Formula, Symmetry, System, Theory, Ionization potential [eV]
MgZrNi2Bi2, #122, "(101) slab, terminated by half a plane of Ni over MgBi, from the bulk band edges", DFT (r2SCAN), 4.0
BiMnO(AsO4), #2, "(001) slab, terminated by half a plane of O over Mn, from the bulk band edges", hybrid DFT (HSE06), 6.7